| Compound | Symmetry | Method | Longitudinal speed of sound in a polycrystal [km/s] | Transverse speed of sound in a polycrystal [km/s] | Elastic Debye temperature [K] |
|---|---|---|---|---|---|
| CoPt₂Cu | R3m, no. 160 | PBEsol | 4.782 | 2.455 | 345.6 |
| ordered Zr₄Mo₀.₅W₀.₅Ge₃ | I-42m, no. 121 | PBEsol | 5.571 | 3.063 | 387.9 |